* HfZrRuN₃ (P3m1): mBEEF density of states within about 0.2 eV of the Fermi level 0.325 states/eV per atom
* ZrNbSiC (P6̄m2), on the lattice of ZrNbAlC: HISS density of states within about 0.2 eV of the Fermi level 0.371 states/eV per atom
* NbRhCu₄ (F4̄3m), at 6 GPa: r2SCAN density of states within about 0.2 eV of the Fermi level 0.288 states/eV per atom
* Cu₂Al₅ (C2/m): HSE06 density of states within about 0.2 eV of the Fermi level 0.286 states/eV per atom